Calculated properties

Formula  Space group  Case  Method  Remark  Result
In-Ga-O in the amorphous phase (In:Ga at. ratio 2:1)  -  O atom (bonded to 1 In and 2 Ga; 2.83 Å from the defect) at an O vacancy holding one H (charge +1; as H on metal; the missing O was bonded to 3 In and 1 Ga; nearest metals In at 2.2 Å, In at 2.2 Å, In at 2.2 Å, Ga at 2.3 Å and Ga at 4.0 Å)  DFT (r2SCAN)  such values missed their lab check; a learned potential made the glass  NQCC C_Q for ¹⁷O 4.73 MHz; η (EFG) 0.29
amorphous In-Ga-Zn-O (In:Ga:Zn = 10:1:1)  -  O atom (bonded to 4 In; 2.78 Å from the defect) at two interstitial H from a split H2 (charge 0; as one H on metal and a hydroxyl; the metals nearest to either H are In at 1.9 Å, In at 2.0 Å, In at 2.5 Å, In at 2.6 Å and In at 2.7 Å)  DFT (r2SCAN)  not checked against measurements; a learned potential made the glass; with the core hole its sign may differ  initial-state chemical shift of the O 1s binding energy from its mean in the defect-free film 0.36 eV; initial-state ΔBE(O 1s) vs. the same atom without the defect -0.07 eV
amorphous Ga-Zn oxide (Ga:Zn = 5:1)  -  O atom (bonded to 3 Ga; to 4 Ga without the defect; 1.37 Å from the defect) at an O vacancy with one H 3.9 Å away (charge +1; as H on metal; the missing O was bonded to 3 Ga; the metals nearest to the vacant site are Ga at 1.8 Å, Ga at 2.1 Å, Ga at 2.4 Å, Ga at 2.9 Å and Ga at 3.2 Å)  HSE06 on r²SCAN geometries  such values missed their lab check; a learned potential made the glass  NQCC C_Q for ¹⁷O 5.37 MHz
O vacancy near the interface of SiO2 on a Si0.75Ge0.25(110) layer strained to the Si lattice  -  2-coordinated site (all Si) in amorphous SiO2, 2.6 Å away from interface 2  hybrid DFT (HSE06)  one site in one model; a metastable level; the carrier is trapped on other atoms nearby; its rebonding leaves an atom further out short of a bond; this method missed its lab check  +2/+1 CTL relative to the Si0.75Ge0.25 VBM 0.00 eV; (+2/+1) charge transition level below the CBM of Si0.75Ge0.25 0.89 eV; (+2/+1) charge transition level above the VBM of amorphous SiO2 3.87 eV; thermodynamic transition level (+2/+1), energy below the conduction band minimum of amorphous SiO2 3.61 eV
HCOOH* → COOH* + H* on Ru(0001) with 3.1 nm⁻² of preadsorbed N,N'-dimethylacetamidinate  -  1.59 nm² cell, Me-amd: N,N'-dimethylacetamidinate  r²SCAN+rVV10//rev-vdW-DF2  the same calculation in rev-vdW-DF2 missed its lab check on clean surfaces' barriers  reaction barrier measured from the adsorbed reactant 0.14 eV; reverse reaction barrier with respect to separately adsorbed products 1.26 eV
α-cristobalite SiO2(101) surface with 4.9 single silanol groups per nm²  -  band of the symmetric Mo-O stretch of OH bonded to Mo (mixed with the motion of the slab's own bonds; one mode per cell) at the reacting site after the step O-MoCl3(OH)* + H2O → O-MoCl2(OH)2* + HCl (earlier: MoCl5 binds at O-H and loses Cl as HCl, then H2O replaces the grafted group's Cl with OH, releasing HCl), 1.6 nm² supercell  rev-vdW-DF2  such values missed their lab check in r2SCAN+rVV10; the product may have lower forms; less sure, as it couples to atoms that were held  harmonic wavenumber 705 cm-1
near-interface N_O in an a-HfO2/a-InGaZn4O7 stack  -  0.8 Å from interface 2 in a-InGaZn4O7, coordinated by 1 Hf, 1 In and 2 Zn  HISS  one site in one model; includes a wider rearrangement of the stack; not converged with the cell's size; the same calculation in HSE06 missed its lab check  (+5/+4) charge transition level above the VBM of amorphous InGaZn4O7 1.53 eV
(110) facet of CoF2  -  reaction CoCl2* → Co vacancy + CoCl2(g) at a top Co atom (originally bonded to 5 F), surface unit cell of 1.25 nm²  HSE06-D3(BJ)//r²SCAN+rVV10  not checked against measurements; a structure isn't fully relaxed  energy change on desorption of the etch product 3.88 eV
amorphous In-Ga-Zn-O (In:Ga:Zn = 3:1:1)  -  O atom (bonded to 3 In; to 4 In without the defect; 2.21 Å from the defect) at an O vacancy (charge +2; the missing O was bonded to 1 In, 1 Ga and 1 Zn; nearest metals In at 2.1 Å, Ga at 2.1 Å, Zn at 2.4 Å, In at 3.2 Å and Ga at 3.3 Å)  LAK on r²SCAN geometries  such values missed their lab check; a learned potential made the glass  NQCC C_Q for ¹⁷O 4.89 MHz
α-alumina  -  Cu-N pair (Cu_{i}–N_{O}), charge +3, spin 3/2, about C1 symmetry, nucleus: Cu with 5 O at 1.91 to 1.98 Å, 1 N at 1.93 Å and 1 Al at 2.28 Å, part of the defect, 1.93 Å from the atom with the most spin  r²SCAN on HSE06 geometries  -  spin-up minus spin-down electron count in the atom's Voronoi cell 0.905 electrons
inward diffusion of B at the Ni-terminated δ-Ni2Si(100) surface  -  lattice setting b < a < c, 1.9 × 10¹⁴ B atoms/cm², initial state the most stable site at depth ≤ 2.15 Å, final state the most stable site at depth 2.15–4.3 Å  r²SCAN+rVV10 on rescaled rev-vdW-DF2 geometries  not checked against measurements; a whole plane shifted sideways, so it may depend on the slab's size  overall activation barrier Ea (not ZPE-corrected) 2.40 eV
N* on EtCp-precovered Ir(111) (1.9 EtCp/nm²)  -  1.61 nm² surface supercell  rev-vdW-DF2  this method missed its lab check on clean surfaces; the clean surface's cell may differ in width  adsorption energy relative to that on the clean surface (positive = destabilized) 0.12 eV
wurtzite ZnO(0001) sandwiched between short-circuited Co(0001) electrodes  -  8 cation planes, hcp Co clamped to the film's in-plane lattice parameter, abrupt single-domain supercell  LDA on r²SCAN+rVV10 geometries  the same calculation in r2SCAN+rVV10 missed its lab check; an electrode reconstructed; carriers spilled into the film in r2SCAN+rVV10, so barriers and fields reflect a pinned band edge, not the interface; includes any change in the interface's bonding  electron barrier with polarization pointing away from the electrode minus that with it pointing toward the electrode -0.72 eV
diffusion of the interstitial H along the Σ11 (113)[1-10] symmetric tilt grain boundary in fluorite CoSi2  -  -  DFT (PBEsol)  not checked against measurements  defect formation energy at the boundary minus that of the same defect in bulk CoSi2 -0.45 eV
ZrO2(-111) (monoclinic, clean surface)  -  ordered monolayer of the phosphonic acid C11H26NO3P (R-PO(OH)2 → RPO3H* + H*, R = 11-aminoundecyl, H* on a surface anion), 2.25 molecules/nm², 1 per cell  r²SCAN+rVV10 on rev-vdW-DF2 geometries  not checked against measurements; protons moved, so the layer isn't quite the equation's product  ΔE_rxn per molecule (vs uncoated surface + gas, negative if favourable) -4.60 eV
the reaction SiH3Cl* → SiH3* + Cl* on Si-terminated C54-TiSi2(111) precovered with 3.7 N(CH3)2 per nm²  -  1.36 nm² cell  harmonic transition-state theory on RPBE//rev-vdW-DF2  the layer rearranges into a higher form than its reference, and a lower one may exist  log10 kb (s⁻¹ per site, unit coverages) at 300 °C 5.4; log10 of the reactive sticking probability at 300 °C, assuming no blocking by the layer -17.2
Al3Ir  P6_3/mmc  structure type Na3As, shear plane (11-20), shear direction [1-100], other σij = 0  DFT (r2SCAN)  not checked against measurements  engineering shear strain at peak shear stress 19.2 %
cubic diamond (C)  -  erbium on a lattice site, charge +1, no free-carrier scattering, 1e20 defects/cm³  r²SCAN + T-matrix and Boltzmann transport  this method missed its lab check on dopants that give free carriers; may not be converged in the phonon mesh; rough, as its electronic state depends on the k-points; its structure depends on the supercell's size  κL (300 K, boundary MFP 20 nm) 56.1 W m⁻¹ K⁻¹; κL (300 K, boundary MFP 100 nm) 131 W m⁻¹ K⁻¹; κL (300 K, boundary MFP 1000 nm) 207 W m⁻¹ K⁻¹
the reaction 3 Al(CH3CH(CH2)CH3)3(g) + Cu(acac)2(g) → CuAl(s) + 2 Al(CH3CH(CH2)CH3)2(acac)(g) + 5 CH3C(CH2)CH3(g) + 5/2 H2(g)  -  acac: acetylacetonate  RPBE//rev-vdW-DF2  this method missed its lab check, putting depositions too far uphill  ZPE-uncorrected reaction energy (electronic energies only) -2.57 eV; Gibbs free energy of reaction at 200 °C and 1 bar partial pressure of each gas -6.88 eV; Gibbs free energy of reaction at 300 °C and 1 bar partial pressure of each gas -7.64 eV; Gibbs free energy of reaction at 400 °C and 1 bar partial pressure of each gas -8.41 eV
adsorbate-free Cu(111)  -  reaction H2O → OH* + H* (dissociative adsorption), surface cell area 0.88 nm²  transition-state theory on r²SCAN+rVV10  this method missed its lab check on barriers  log10 of the gas-surface reaction rate in s⁻¹ per free site at a reactant gas pressure of 1 Torr and 100 °C -5.2; log10 of the gas-surface reaction rate in s⁻¹ per free site at a reactant gas pressure of 1 Torr and 200 °C -3.5; log10 of the gas-surface reaction rate in s⁻¹ per free site at a reactant gas pressure of 1 Torr and 300 °C -2.3; log10 of the gas-surface reaction rate in s⁻¹ per free site at a reactant gas pressure of 1 Torr and 400 °C -1.4; log10(k/s⁻¹) from the adsorbed state at 100 °C -0.9; log10(k/s⁻¹) from the adsorbed state at 200 °C 1.9
wurtzite gallium nitride  -  In-Fe pair (InGa–FeGa), net magnetization 5 μB (q = 0), 4 μB (q = -1), metastable geometry for q = -1  DFT (r2SCAN)  one charge would lose its carrier to a band; such values missed their lab check  emission FWHM at 0 K for hole capture in charge state -1 0.41 eV
bare Mo(110)  -  C atom (bonded to H and 2 C, and to Mo of the surface; C-C 1.44 to 1.46 Å, C-surface Mo 2.20 Å; one of 3 alike) of intact adsorbed PhSH, coverage 0.89 per nm²  r²SCAN ΔSCF on r²SCAN+rVV10 geometries  not checked against measurements; at best metastable, as a reacted form is lower  core-level C 1s binding-energy shift (relative to C bonded to H and 2 C in gaseous PhSH, a mean over 3 such atoms, after adding the adsorbate-free surface's work function) -1.57 eV; initial-state part of the C 1s shift (relative to C bonded to H and 2 C in gaseous PhSH, a mean over 3 such atoms, after adding the adsorbate-free surface's work function) 1.15 eV; final-state (screening) part of the C 1s shift (relative to C bonded to H and 2 C in gaseous PhSH, a mean over 3 such atoms, after adding the adsorbate-free surface's work function) -2.72 eV
SiHCl3(ads) → SiHCl2(ads) + Cl(ads) on iPr-amd-precovered (1.3 nm⁻²) Ni/Si-terminated NiSi(111)  -  1.54 nm² cell, iPr-amd: N,N'-diisopropylacetamidinate  harmonic transition-state theory on RPBE//rev-vdW-DF2  a lower path, on which other bonds change too, may exist  log10 kb (s⁻¹ per site, unit coverages) at 300 °C -8.1; log10 of the reactive sticking probability at 300 °C, assuming no blocking by the layer -22.6
CO adsorbate on Si-terminated TaSi2(10-12) bearing 5.9 O atoms nm⁻²  -  1.53 nm² surface supercell  rev-vdW-DF2  the surface itself rearranges  net atoms-in-molecules (AIM) charge of the adsorbate -0.42 e; work function shift upon adsorption 0.11 eV; ω_max of the adsorbate (harmonic) 1928 cm-1
near-interface Ge dangling bond with two O and one Ge back-bonds at GeO2 on Ge(001) (model 2)  -  1.1 Å into the amorphous GeO2 from interface 1, total charge 0, reaction: Ge• + HCl → Ge-Cl + H  RPBE  one path at one site in one model; the released atom ends up bonded, not free; may include a change elsewhere in the stack; the start is hardly a minimum; not checked against measurements  relative energy of the initial state (zero: separated neutral dangling bond and HCl gas molecule) 1.35 eV
wurtzite aluminum nitride  -  Zn-Hf pair (ZnAl–HfAl), charge 0, atom: Hf with 4 N at 2.00 to 2.04 Å, part of the defect  HSE06 ΔSCF on r²SCAN geometries  such values missed their lab check, which had only other elements; the frozen core may make Hf's shifts 10 to 20% too large  Hf 4f core-level binding energy shift relative to substitutional Hf on the Al site in charge state +1 -0.68 eV
N-substituted o-ZrO2 (Pca2₁, polar) with N on 3.12% of anion sites and compensating vacancies on 1.56% of O sites  -  (111) orientation, 0% equibiaxial strain, Zr32O61N2 simulation cell, homogeneous switching through the tetragonal (T) phase  r²SCAN+rVV10  not checked against measurements  transition-state energy for polarization switching, relative to the initial polar state 32.8 meV per formula unit; E_reversed − E_initial (dopants fixed in place) 12.2 meV per formula unit; spontaneous polarization Ps (half the switched charge along c) 48.9 μC cm⁻²; Ps (⊥ film plane) 28.5 μC cm⁻²
O vacancy near the interface of HfO2/SiO2 on the (001) surface of Si  -  3.6 Å into the amorphous HfO2 from interface 3, the second SiO2/HfO2 interface, bonded to 3 hafnium atoms  hybrid DFT (HSE06)  one site in one model; not converged with the cell's size; a lower structure may be missing; this method missed its lab check  E(+2/0) − EV, with EV of Si 0.57 eV; separation of the Si conduction-band bottom from the +2/0 charge-state transition level, E_CBM − ε 0.56 eV; (+2/0) charge transition level above the VBM of amorphous HfO2 3.79 eV; thermodynamic transition level (+2/0), energy below the conduction band minimum of amorphous HfO2 1.76 eV; (+2/0) charge transition level above the VBM of amorphous SiO2 4.42 eV; thermodynamic transition level (+2/0), energy below the conduction band minimum of amorphous SiO2 3.05 eV
(111) face of bare gold  -  ordered monolayer of the carboxylic acid C12H24O2 (R-COOH → RCOO* + ½ H2, R = undecyl), 4.58 molecules/nm², 1 per cell  optB88-vdW on rev-vdW-DF2 geometries  not checked against measurements; without the herringbone reconstruction  ΔE_rxn per molecule (vs uncoated surface + gas, negative if favourable) -1.04 eV
amorphous In-Ga-Zn oxide (In:Ga:Zn = 1:4:1)  -  Ga atom (bonded to 4 O at 1.82 to 1.95 Å), defect-free, quenched sample 7  HSE06 on r²SCAN geometries  such values missed their lab check; a learned potential made the glass  ⁷¹Ga quadrupolar coupling constant C_Q -17.7 MHz
product complex of the gas-phase protolysis Cu(P(CH3)3)(acac) + HI → Cu(P(CH3)3)I + Hacac  -  singlet; Hacac: acetylacetone (enol), acac: acetylacetonate  PW6B95-D3(BJ)//ωB97X-D3(BJ)  not checked against measurements  enthalpy at 298 K with respect to the infinitely separated reactants -118.2 kJ/mol
N on O's site near the interface of amorphous Al2O3 on amorphous InGaZnO4  -  1.8 Å into the amorphous InGaZnO4 from interface 2, at a site bonded to 2 In + 2 Zn  hybrid DFT (HSE06)  one site in one model; a metastable level; includes a wider rearrangement of the stack; not converged with the cell's size; this method missed its lab check  (+2/+1) charge transition level above the VBM of amorphous InGaZnO4 1.55 eV; thermodynamic transition level (+2/+1), energy below the conduction band minimum of amorphous InGaZnO4 1.07 eV; (+2/+1) charge transition level above the VBM of amorphous Al2O3 1.44 eV; thermodynamic transition level (+2/+1), energy below the conduction band minimum of amorphous Al2O3 4.00 eV